Ti0.5Sc0.5Rh3 (Pm-3m, no. 221), random solid solution
functional: r²SCAN
avg. NN spacing (Ti–Rh): 2.70 angstrom
avg. NN spacing (Sc–Rh): 2.76 angstrom

CuIn0.125B0.875Se2 (I-42d, no. 122), random solid solution
functional: r²SCAN
avg. NN spacing (In–Se): 2.53 angstrom
avg. NN spacing (B–Se): 2.10 angstrom